[PBEsol ΔSCF on HSE06 geometries] HfO2/SiO2/(110) Si heterostructure, O atom (bonded to 2 Si at 1.64 Å with an angle of 129°; 3.0 Å from the defect's centre; 1.5 Å into the amorphous SiO2 from the Si/SiO2 interface at the channel's upper face) at a Si dangling bond (backed by three Si, a centre of the Pb family) (charge 0; spin moment 1 μB; 0.9 Å into the Si from the Si/SiO2 interface at the channel's upper face) in a stack (remark: atoms' shifts narrowly missed their lab check; one small model of the interface): initial-state part of the O 1s shift (relative to the mean line inside the amorphous SiO2 on the channel's upper face without the defect) = -0.08 eV, final-state (screening) part of the O 1s shift (relative to the mean line inside the amorphous SiO2 on the channel's upper face without the defect) = -0.39 eV